Calculated properties

r²SCAN+rVV10 predicts that zinc blende MnSe (#216) has an E_form of -0.91 eV atom⁻¹. Experimentally, MnSe (Fm-3m) has a formation enthalpy of -172 kJ/mol, or -0.889 eV/atom.

r2SCAN meta-GGA gives the (011) facet of LiMnPd14S16 (#8) an E_surf of 0.90 J/m².

r²SCAN+rVV10 predicts that the (10-10) facet of K2Hf3Pd9As3P4 (#174) has an E_surf of 0.93 J/m².

r²SCAN, harmonic gives Ta3Au2C2 (#164) a r2SCAN wavenumber of the lowest Γ-point optical phonon (negative when imaginary) of 55 cm^-1, a frequency of the top phonon branch at Γ at the r2SCAN level, ignoring LO-TO splitting of 623 cm^-1, a lowest r2SCAN phonon frequency at zone-boundary points q = G/2 (negative if imaginary) of 19 cm^-1, a largest imaginary phonon frequency (r2SCAN, given as negative, 0 if none) of 0 cm^-1, a max. phonon freq. (r2SCAN) of 697 cm^-1 and an average phonon frequency (r2SCAN) of 264 cm^-1.

r2SCAN meta-GGA gives the (0001) facet of Na2P (#187) a non-dissociative H2O adsorption energy with the r2SCAN functional of -0.90 eV.

r²SCAN+rVV10 gives BaPtSb (P-6m2) a bulk modulus of 67 GPa.

r2SCAN meta-GGA gives CoPt3As8 (#148) a calculated band gap of 0.00 eV.

r²SCAN+rVV10 predicts that K16Cd8Te15 (P1) has a modulus of elasticity in shear of 7 GPa and a Young's modulus E of 18 GPa.